{"compound": "HgSn3SbP", "space_group": "P21/m", "system": "interstitial B", "method": "r2SCAN", "partial atomic volume of a single added B atom [Å^3]": 4.3, "difference in total cell magnetic moment (with minus without one interstitial B atom) [μB]": 0.00}
{"compound": "triclinic BaDyFe4O7", "space_group": "No. 1", "system": "B(i)", "method": "r2SCAN+U", "remark": "4f moments left out", "partial atomic volume of a single added B atom [Å^3]": 11.6, "difference in total cell magnetic moment (with minus without one interstitial B atom) [μB]": -3}
{"compound": "orthorhombic Ta3W", "space_group": "No. 71", "system": "B(i)", "method": "r2SCAN", "partial atomic volume of a single added B atom [Å^3]": 9.3, "difference in total cell magnetic moment (with minus without one interstitial B atom) [μB]": 0.00}
{"compound": "cubic ordered In0.875Al0.125P", "space_group": "No. 216", "system": "B(i)", "method": "r2SCAN+rVV10", "partial atomic volume of a single added B atom [Å^3]": 26.4, "difference in total cell magnetic moment (with minus without one interstitial B atom) [μB]": 0.83}